Q: What does DFT (r2SCAN) give for rocksalt ThC (remark: without LO-TO splitting)?
A: The highest Γ-point phonon frequency is 115 1/cm.

Q: What does SevenNet-l3i5 (machine-learned potential) give for MgSnAl4O8 in No. 12 (remark: without LO-TO splitting)?
A: The highest Γ-point phonon frequency is 650 1/cm.